DFT results

When a Ti-on-Al substitution in AlN (most stable geometry for each charge state) is calculated with DD-r2SCAN (remark: not checked against measurements), the lowest eigenvalue of the elastic dipole tensor in charge state 0 (positive for lattice expansion) is 3.7 eV, the intermediate eigenvalue of the elastic dipole tensor in charge state 0 (positive for lattice expansion) is 7.8 eV and the largest principal value of the elastic dipole tensor in charge state 0 (positive for lattice expansion) is 9.7 eV.
When single Fe adatom on a free-standing pristine 1H-TaS2 monolayer is calculated with r2SCAN+rVV10 on rev-vdW-DF2 geometries (remark: not checked against measurements; assumes that the spin changes freely; noisy, as this method makes the sheet falsely magnetic), the penetration barrier through the sheet from the landing site is 2.85 eV.
When the reaction GeH4(g) → GeH3* + H* (dissociative adsorption; GeH3 goes to the C atom and H to the Si atom) at an atom of a step's edge and the lower terrace's nearest (bare C and bare Si) on 4H-polytype SiC, (0001) surface with bilayer steps, remaining dangling bonds terminated by H (surface cell area 2.62 nm²) is calculated with HSE06-D3(BJ)//r2SCAN+rVV10 (remark: not checked against measurements), the adsorption energy before reaction, E(adsorbed) − E(separated) is -0.34 eV and the product energy referenced to the separated reactants is -3.49 eV.
We ran DFT-PBEsol on Mg on Al's site in RuAl (Pm-3m) (remark: not checked against measurements) and found that its relative formation energy of Mg (most stable site = 0) under extreme Ru-rich conditions, at which a native defect forms at no energy cost is 0.00 eV, its relative formation energy of Mg (most stable site = 0) under extreme Al-rich conditions, at which a native defect forms at no energy cost is 1.21 eV and its formation energy relative to the most stable Mg site, at the midpoint of the chemical potential range is 0.07 eV.
When a substrate-free Hf0.5Zr0.5O2 film with a thickness of 12 cation layers, cut parallel to the (011) plane of the polar Pca21 crystal (spontaneous polarization along c, Hf/Zr/Hf/Zr plane sequence, 1 OH⁻/37 Å² added to the + face, 1 H⁺/37 Å² to the − face) is calculated with one-shot HSE06 on r2SCAN+rVV10 orbitals and geometries (remark: not checked against measurements; rough, as the bare film leaves this phase), the total-energy change per pair of compensating surface charges, relative to the bare film, with H2O consumed (negative if favored) is -1.164 eV.
We ran scalar-relativistic r2SCAN on a neutral H atom interacting with a neutral Sb atom in vacuum (most stable electronic state found within the spin-unrestricted approach) and found that its number of unpaired electrons (nα − nβ) at r = 1.2 Å is 2, its number of unpaired electrons (nα − nβ) at r = 1.3 Å is 2 and its number of unpaired electrons (nα − nβ) at r = 1.4 Å is 2.
When MoOI2 adsorbed on Si-terminated Mo3Si(110) is calculated with r2SCAN+rVV10//rev-vdW-DF2 (remark: the same calculation in rev-vdW-DF2 missed its lab check on binding energies), the Gibbs free energy change on adsorption (harmonic) at 200 °C and 10 Pa is -3.14 eV, the Gibbs free energy change on adsorption (harmonic) at 300 °C and 10 Pa is -2.82 eV and the Gibbs free energy change on adsorption (harmonic) at 400 °C and 10 Pa is -2.52 eV.
When an In atom (bonded to 5 O and 1 H; to 6 O without the defect; 1.95 Å from the defect) at an O vacancy holding one H (charge +1; as H on metal; the missing O was bonded to 2 In and 1 Ga; nearest metals In at 2.1 Å, In at 2.2 Å, Ga at 2.9 Å, Zn at 3.8 Å and Zn at 4.1 Å) in amorphous InGaZnO4 of low density (5.53 g/cm³) is calculated with DFT (r2SCAN) (remark: such values missed their lab check, which had only other elements; a learned potential made the glass), the C_Q(¹¹⁵In) is 242 MHz and the asymmetry parameter of the nuclear quadrupole interaction is 0.72.
When a neutral Cl atom interacting with a neutral Re atom in vacuum (lowest of the calculated electronic states) is calculated with scalar-relativistic r2SCAN, the highest occupied orbital eigenvalue εH at 0.7 Å is -5.11 eV, the highest occupied orbital eigenvalue εH at 0.8 Å is -5.45 eV, the highest occupied orbital eigenvalue εH at 0.9 Å is -4.90 eV, the highest occupied orbital eigenvalue εH at 1 Å is -4.69 eV, the highest occupied orbital eigenvalue εH at 1.1 Å is -4.73 eV and the highest occupied orbital eigenvalue εH at 1.2 Å is -4.47 eV.
When adsorbed TaI4 on ε-TaN(10-11) (N termination) is calculated with r2SCAN+rVV10//rev-vdW-DF2 (remark: the same calculation in rev-vdW-DF2 missed its lab check; some starts fell apart, so it may be short-lived), the binding energy to the surface (negative if bound) is -5.76 eV and the formation energy (reference species: Ta(s), HI(g), H2(g)) is -8.12 eV.
When an ordered monolayer of the thiol C18H38S (R-SH → RS* + H*, R = octadecyl, H* on a surface anion) on bare GaN(10-10) (3.04 molecules per nm², 1 per cell) is calculated with r2SCAN+rVV10 on rev-vdW-DF2 geometries (remark: not checked against measurements), the monolayer formation energy per molecule from the uncoated substrate and the vapor (negative values favorable) is -4.41 eV.
We ran hybrid DFT (HSE06) on self-trapped holes (a peroxide at charge +2) in amorphous In-Zn oxide (In:Zn = 1:3) (on atoms within a few Å of an O site at the top of the valence band, originally bonded to Zn at 1.91 Å, Zn at 2.06 Å, Zn at 2.08 Å, In at 2.15 Å, Fermi level at the conduction band minimum, against the perfect film) (remark: a learned potential made the glass; not checked against measurements, and a related check on crystals missed; one site in one model) and found that its E_f (q = +2) is 2.92 eV.
We ran DFT (r2SCAN) on Lu5Sn3 (P6_3/mcm, hexagonal) (r2SCAN-optimized geometry) and found that its product of bulk resistivity and electron mean free path for current along a, with constant mean free path is 43.4 ×10⁻¹⁶ Ω m², its (ρ₀λ)_c, constant mean free path is 31.5 ×10⁻¹⁶ Ω m² and its ρ0λ from the directionally averaged conductivity in the constant-mean-free-path approximation is 38.6 ×10⁻¹⁶ Ω m².
When the reaction [C2H3O2]* + Ru(tmm)(CO)3 → [C2H3O2]Ru(tmm)(CO)2* + CO (Ru(tmm)(CO)3 = tricarbonyl(trimethylenemethane)ruthenium) at a full inhibitor layer of acetic acid (bound by AcOH + OH* → C2H3O2* + H2O; 5.4 per nm²), less one molecule per cell, on amorphous Al2O3 with 7.2 OH per nm² (1.11 nm² cell, gas at 10 Pa) is calculated with transition-state theory on HSE06-D3(BJ)//r2SCAN+rVV10 (remark: not checked against measurements; one patch of a glass that a learned potential made; the reference layer relaxed to a lower form; the slab has a lower form; with estimated vibrations), the Arrhenius activation energy for product desorption into the gas phase at 250 °C is 0.29 eV and the log10(k_des/s⁻¹) of the gaseous product at 250 °C is 12.3.
We ran rev-vdW-DF2 on the reaction RuCp2* + O* → Ru(cyclo[CCHCHCHCH])(Cp)* + OH* on Ru(10-15) (remark: this method puts whole depositions too far uphill) and found that its ΔEr (each adsorbed species calculated separately) is -0.78 eV.
When CO on Al/Ni-terminated NiAl(110) with 5.3 preadsorbed Al(CH3) per nm² (0.94 nm² surface supercell) is calculated with RPBE//rev-vdW-DF2 (remark: the same calculation in rev-vdW-DF2 missed its lab check on clean surfaces), the binding energy to the surface (negative if bound) is -0.85 eV and the change in adsorbate binding energy from the clean surface (positive = weakened, negative = strengthened) is 0.08 eV.
When Br⁻ production by DEA to gas-phase GeCl3Br with GeCl3 as the neutral fragment is calculated with CCSD(T)//ωB97X-D3(BJ) (remark: not checked against measurements), the thermodynamic threshold energy at 0 K is -0.04 eV.
When thermal ALD of Ir on Ir(111) from Ir(C2H4)2Cp, then H2O2 (doses: 10 Pa for 2 s then 100 Pa for 10 s, with 5 s purges) is calculated with a mean-field microkinetic model on rev-vdW-DF2 (worse than guessing on published processes) (remark: this model missed its lab check; the model has no sink for the precursor's carbon, so any that stays limits growth; no growth of Ir, with solid C favoured; that may be false, as this functional puts deposition too far uphill; not yet steady), the net Ir gain per ALD cycle at a substrate temperature of 100 °C is 0.00 atoms/nm².
We ran optB88-vdW//rev-vdW-DF2 on NO on the Si-terminated PtSi(011) surface (axes b < a < c) (remark: the same calculation in rev-vdW-DF2 missed its lab check) and found that its binding energy to the surface (negative if bound) is -1.41 eV and its formation energy referenced to gas-phase NH3, H2O and H2 is 2.69 eV.
We ran RPBE//rev-vdW-DF2 on the reaction CH3CH2CH2* → CH3CH2CH* + H* on Al-terminated γ-TiAl(110) (remark: not checked against measurements) and found that its ΔEr (each adsorbed species calculated separately) is 0.02 eV.
When ZrO2:Sc (Pca2₁, 6.25% cation-site substitution, 1.56% of O sites vacant for charge balance) (zero stress, single Zr30Sc2O63 SQS cell, homogeneous polarization switching with polar and spacer layers interchanged) is calculated with DFT (r2SCAN) (remark: the same calculation in r2SCAN+rVV10 missed its lab check; real films switch at far lower fields), the ideal coercive field from the steepest point of the switching energy profile, forward is 8.5 MV/cm and the intrinsic switching field from the maximum slope of the energy path, backward is 6.9 MV/cm.
When the gas-phase dissociation NMe3 → NMe2 + CH3 (parent molecule: trimethylamine) is calculated with r2SCAN-D4//ωB97X-D3(BJ) (remark: not checked against measurements), the BDE at 0 K is 2.89 eV.
When a surface O atom (bonded to 3 Hf, and to Hf of the adsorbate; 1.4 Å below the adsorbate-free surface's top heavy atom) beside the adsorbed product of the step O-H* + O-Hf(NEt2)3* → (O)2Hf(NEt2)2* + HNEt2 (earlier: Hf(NEt2)4 binds at O-H and loses NEt2 as HNEt2) on monoclinic HfO2(-111) hydroxylated to 2.3 bridged and 2.3 terminal OH groups/nm² (0.76 nm⁻² coverage) is calculated with r2SCAN+rVV10 (remark: the product may have lower forms), the min. O-Hf bond distance is 2.08 Å, the longest O–Hf bond length is 2.26 Å and the O(surface)-Hf(adsorbate) bond distance is 2.62 Å.
We ran PBEsol ΔSCF on r2SCAN+rVV10 geometries on an O atom (in a molecule with no bond to the surface; bonded to C; one of 2 alike) of intact adsorbed CoCp(CO)2 on a-SiO2 functionalized with OH at 4.1 groups/nm² (0.69 nm⁻² coverage) (remark: not checked against measurements; one small patch, and a learned potential made the glass; the surface is metastable, as it has a lower form) and found that its core-level O 1s binding-energy shift (relative to O bonded to C in gaseous CoCp(CO)2) is -0.32 eV.
We ran r2SCAN + T-matrix and Boltzmann transport on Sb on B's site in cubic BAs (F-43m) (charge +2, no free-carrier scattering, 1e20 defects/cm³) (remark: this method missed its lab check on dopants that give free carriers) and found that its lattice thermal conductivity κL at 300 K for a boundary mean free path of 20 nm is 18.1 W m⁻¹ K⁻¹, its lattice thermal conductivity κL at 300 K for a boundary mean free path of 100 nm is 46.4 W m⁻¹ K⁻¹ and its lattice thermal conductivity κL at 300 K for a boundary mean free path of 1000 nm is 86.5 W m⁻¹ K⁻¹.
We ran r2SCAN-D4//ωB97X-D3(BJ) on the gas-phase silylation reaction Zn(C2H5)2 + Si2H6 → Zn(C2H5)(SiH3) + SiH3CH2CH3 (remark: not checked against measurements) and found that its singlet TS enthalpy relative to isolated reactants (T = 298 K) is 112.9 kJ mol⁻¹.
We ran PBE0-D3(BJ)//ωB97X-D3(BJ) on the gas-phase dissociative electron attachment e⁻ + AlMe(dmae) → AlMe + dmae⁻ (dmae: 2-dimethylaminoethoxo) (remark: not checked against measurements) and found that its thermodynamic threshold energy at 0 K is 2.39 eV.
When magnesium- and titanium-codoped wurtzite AlN, with 8.33% and 8.33% of cation sites occupied, respectively ((0001) layer biaxially strained by -3%, one Al40Mg4Ti4N48 quasirandom cell, no configurational averaging) is calculated with DFT-PBEsol (remark: the same calculation in r2SCAN+rVV10 missed its lab check), the electromechanical coupling coefficient k_t² is 4.2 %.
When a C atom (bonded to O and 2 C; C-O 1.32 Å, C-C 1.37 to 1.51 Å) of gaseous 2,2,6,6-tetramethyl-3,5-heptanedione (enol) (Hthd) (molecule in isolation) is calculated with HSE06 ΔSCF on r2SCAN+rVV10 geometries, the vacuum-referenced C 1s core-level binding energy calibrated against one experimental peak is 292.37 eV and the EB(C 1s) − EB(C 1s of C bonded to 4 H in gas-phase CH4) is 1.52 eV.
We ran transition-state theory with Eckart tunneling on PBE0-D3(BJ)//ωB97X-D3(BJ) on the vapor-phase conversion of PtCl2(CO)2 and SiCl3 into PtCl(CO)2 and SiCl4 by an abstraction mechanism (remark: not checked against measurements; overstated, as the saddle lies below the reactants; strong spin-orbit coupling is left out) and found that its log10 rate constant (cm3 molecule-1 s-1, 100 °C, high-P limit) is -10.2, its log10 rate constant (cm3 molecule-1 s-1, 200 °C, high-P limit) is -11.2, its log10 rate constant (cm3 molecule-1 s-1, 300 °C, high-P limit) is -11.8 and its log10 rate constant (cm3 molecule-1 s-1, 400 °C, high-P limit) is -12.3.
When the aqueous oxidation of the Si-Si bond of SiF-Si at a corner of a ten-atom cage cut from silicon and capped with H, as on a (111) face (a cluster model of silicon) by H2O2 (3 further explicit waters, etchant at 1 mol/L, multistep oxidation) is calculated with PBE0-D3(BJ)/SMD//B3LYP-D4 (remark: this method missed its lab check), the reactant-complex free energy at 25 °C, referenced to the free reactants is 27.7 kJ mol⁻¹, the G_rel of the intermediate (adduct, 25 °C, separated reactants as reference) is 70.7 kJ mol⁻¹, the relative Gibbs energy of TS2 at 25 °C (forming Si–O, breaking Si–Si and O–O, 2 H transfers, separated reactants = 0) is 74.0 kJ mol⁻¹ and the relative free energy of the product complex (PC) at 25 °C, with the sum of the isolated reactants set to zero is -452.2 kJ mol⁻¹.
We ran rev-vdW-DF2//r2SCAN+rVV10 on the reaction N-MoF5* + NH3 → N-MoF4(NH2)* + HF (co-reactant's ligand exchange; following N-H* + MoF6 → N-MoF5* + HF; the grafted Mo is bonded to one N of the surface; one surface proton has also moved) on NH2/NH-terminated β-Si3N4(0001) (6.0 NH2 nm⁻², 6.0 NH nm⁻²) (surface cell area 1.50 nm²) (remark: not checked against measurements) and found that its adsorption energy before reaction, E(adsorbed) − E(separated) is -0.43 eV, its energy change on going from the separated reactants to the separated products is 0.60 eV, its energy of the separated products relative to the separated reactants, at the best site found is 0.55 eV, its reaction energy from separated reactants to adsorbed products, before desorption is 0.07 eV and its E_des (product) is 0.53 eV.